Calculated properties

Task: estimate the r2SCAN+rVV10 result for dilute B at the Ge position in copper germanium telluride (Cu$_2$GeTe$_3$) [Imm2].
Answer: ΔH$_{soln}$ (at solute saturation) 0.79 eV and ΔV on adding the solute -25.5 Å³ per solute atom

Task: estimate the DFT (r2SCAN) result for dilute B at the Si position in titanium monosilicide (TiSi) [Cmcm].
Answer: ΔH$_{soln}$ (at solute saturation) 1.00 eV, ΔV on adding the solute -8.5 Å³ per solute atom and strongest solute–vacancy binding energy among neighboring sites -0.01 eV

Q: What does DFT (r2SCAN) give for a dilute Nb dopant in hexagonal yttrium disilicide (remark: it replaces Si)?
A: The ΔH$_{soln}$ (at solute saturation) is 2.22 eV, the ΔV on adding the solute is 11.7 Å³ per solute atom and the strongest solute–vacancy binding energy among neighboring sites is -0.01 eV.

Task: estimate the DFT (r2SCAN) result for a dilute Sr dopant in L10 IrMn (remark: it replaces Mn).
Answer: ΔH$_{soln}$ (at solute saturation) 4.03 eV and ΔV on adding the solute 16.5 Å³ per solute atom